Calculated properties

| Crystal | Space group | Case | Functional | Remark | Result |
|---|---|---|---|---|---|
| MgSc3In2 | - | (10-10) film, about 9 Å thick ({211} on the underlying cubic axes), with Al for the outermost In | HSEsol | - | theoretical bandgap energy 0.00 eV |
| Sc3Au2Cu (110) | No. 123 | 11.7 Å thick | HSE12s | doubtful: it includes the strain energy of another functional's geometry | surface energy σ 1.29 J m⁻² |
| AuZn4Ga | No. 123 | - | r2SCAN-L | - | density of states within about 0.4 eV of the Fermi energy 0.244 states/eV per atom |
| BaCaHgBi2 | Cmc21 | (010) surface, 9.3 Å film | vdW-DF-cx | - | ionisation energy 2.40 eV |